Computed values

Within PET-OMat-S (machine-learned potential), a monoclinic NaLiS<sub>2</sub>(010) slab in C2/m (11.4 Å film) is found to have a surface energy of 0.38 J/m².